compound & space group & theory & result \\
\hline
monoclinic Bi3Te4 & #12 & r²SCAN+rVV10 & volume per atom 36.8 Å³ per atom \\
orthorhombic Cu2NiSc3 & #65 & r2SCAN & reflectivity (450 nm) 33 %; reflectivity (550 nm) 34 %; reflectivity (633 nm) 42 %; reflectivity (650 nm) 45 % \\
cubic ZnRh3C & #221 & r2SCAN & reflectivity (450 nm) 52 %; reflectivity (550 nm) 59 %; reflectivity (633 nm) 65 %; reflectivity (650 nm) 63 % \\
trigonal AlInPd4Y2 & #164 & r2SCAN & number of electrons in occupied 5p states per In atom 2.2; EF-referenced center of mass of the occupied In 5p partial DOS -2.88 eV; number of electrons in occupied 3p states per Al atom 2.1; EF-referenced center of mass of the occupied Al 3p partial DOS -2.83 eV \\
rhombohedral Mg3La6N & #166 & r2SCAN & ωp 1.71 eV; vF,rms 2.01 ×10⁵ m/s; product of resistivity and mean free path 36.2 ×10⁻¹⁶ Ω m²; lowest free-carrier plasma energy 1.62 eV; highest plasma frequency ωp in any direction 1.76 eV; resistivity × MFP along the best axis 34.5 ×10⁻¹⁶ Ω m² \\
monoclinic MnLi2F5 & #15 & r²SCAN+U & elastic modulus c44 32.1 GPa; elastic modulus c55 30.6 GPa; elastic modulus c66 23.9 GPa; elastic modulus c15 9.0 GPa; elastic modulus c25 3.2 GPa; elastic modulus c35 -12.3 GPa \\
monoclinic V2NaRb3O7 & #12 & r²SCAN shifted to the HSE06 gap & n∞ 1.77; ε_inf 3.13; n at 589 nm 1.81; optical birefringence (λ → ∞) 0.102; birefringence (λ = 589 nm) 0.109; Abbe number Vd 30 \\
orthorhombic AlZnY & #46 & r2SCAN & Js 0.052 T; P(EF) 22 % \\
YCmSe3 & Cmcm & r²SCAN+rVV10 & separation of the two highest valence bands in the VBM spin channel 0.21 eV \\
tetragonal RhMnScSi2 & #119 & r2SCAN & number of electrons in occupied 3p states per Si atom 3.1; EF-referenced center of mass of the occupied Si 3p partial DOS -3.84 eV \\
monoclinic In2NaCs3Br6 & #12 & r²SCAN+rVV10 & EFG tensor eigenvalue Vzz for Na 0.24 ×10²¹ V/m²; EFG asymmetry parameter η at the Na site 0.57; Na quadrupolar coupling constant CQ (absolute value) 0.608 MHz; Na NQR frequency ν_NQR (highest line) 0.320 MHz; EFG tensor eigenvalue Vzz for In 1.68 ×10²¹ V/m²; EFG asymmetry parameter η at the In site 0.25 \\
tetragonal AgPt4Sr2As3 & #115 & r2SCAN & closest Pt–As contact distance 2.42 Å; closest Pt–Ag contact distance 2.63 Å; closest Sr–Pt contact distance 3.35 Å \\